Formula  Symmetry  Case  Functional  Remark  Result
Hf3RhCo2Al3  P-62m  (10-10) surface, 11.9 Å film  MGGAC  -  density of states N(E) averaged over approximately E_F ± 0.2 eV 0.671 states/eV per atom
MnCr₂TaO₈  -  (010) surface slab, ~10 Å thick, indexed on the ordered crystal's axes, outermost O replaced by Se  DFT (PBEsol)  -  density of states N(E) averaged over approximately E_F ± 0.2 eV 0.443 states/eV per atom; spin polarization near the Fermi level 61.61 %; maximum local spin moment 2.635 μB
VNi₆Ge₆  P6/mmm  (101̄1) face, 3.8 Å thick film  r2SCAN+rVV10  -  density of states N(E) averaged over approximately E_F ± 0.2 eV 0.655 states/eV per atom; spin polarization near the Fermi level 10.33 %; maximum local spin moment 2.540 μB
LaYAu₄  -  (101) surface slab, with a thickness of about 10 Å  HSE06 hybrid DFT  doubtful  density of states N(E) averaged over approximately E_F ± 0.2 eV 0.392 states/eV per atom
Y₃RhPd₂InSn₂  Amm2  (010) face, 13.3 Å thick film  DFT (PBEsol)  doubtful  density of states N(E) averaged over approximately E_F ± 0.2 eV 0.486 states/eV per atom
Au8Ge  I4/mmm  (110) surface, 18.5 Å film  HSE03  -  density of states N(E) averaged over approximately E_F ± 0.2 eV 0.299 states/eV per atom
Pt4In  -  (100) film, about 9 Å thick ({310} on the underlying cubic axes), with Ni for the outermost Pt  PBEsol+SOC  -  density of states N(E) averaged over approximately E_F ± 0.2 eV 1.047 states/eV per atom; maximum local spin moment 0.391 μB; magnitude of the largest atomic orbital magnetic moment 0.027 μB
AuAsTe₄  C2/m  (010) face, 8.4 Å thick film  BLYP  -  density of states N(E) averaged over approximately E_F ± 0.2 eV 0.481 states/eV per atom